formula & space group & theory & mean distance from the O site to its 2 nearest neighbours [Å] \\
\hline
C8H6O2 & P2_1/c & r2SCAN+D3(BJ) & 1.365 \\